We ran DFT (r2SCAN) on rhombohedral W₃Re₂B₄C₃ (space group R3m, No. 160) and found that its shear modulus is 258.9 GPa and its Young's modulus is 632 GPa.
We ran DFT (r2SCAN) on cubic V₃Zn₂N (space group P4₁32, No. 213) and found that its shear modulus is 136 GPa and its Young's modulus is 335 GPa.
We ran DFT (r2SCAN) on cubic LaMo₄Sb₁₂ (space group Im-3, No. 204) and found that its shear modulus is 35 GPa and its Young's modulus is 92 GPa.
We ran DFT (r2SCAN) on orthorhombic Hf₃Cr₃Si₃H₂ (space group Pmmn, No. 59) and found that its shear modulus is 90 GPa and its Young's modulus is 223 GPa.